| Compound | Method | R(Re-C_LG) in the reactant, LG = leaving group [Å] | Summed Wiberg-Mayer bond order to the departing ligand | Relaxed force constant (1/compliance constant) of the scissile bond [N/m] | Bader charge of the leaving ligand in the reactant [e] | Electronic dissociation energy to frozen fragments [kJ/mol] |
|---|---|---|---|---|---|---|
| gas-phase reaction ReCl(CO)5 → ReCl(CO)4 + CO | PBE0-D3(BJ) | 2.003 | 0.79 | 235 | -0.13 | 202 |